Computed values

adsorbate-free Ru(0001), surface Ru atom (bonded to 9 Ru, and to Zn of the adsorbate; 0.1 Å above the adsorbate-free surface's top heavy atom; one of 2 alike) beside intact adsorbed ZnMe2, θ = 0.99 nm⁻² by PBEsol ΔSCF on r²SCAN+rVV10 geometries (remark: its lab check passed, but had no case like this; at best metastable, as a reacted form is lower) => Ru 3d5/2 core-level binding energy (CLBE, Fermi-level reference, aligned to one measured peak) 279.75 eV, ΔBE(Ru 3d5/2) vs. the substrate peak -0.24 eV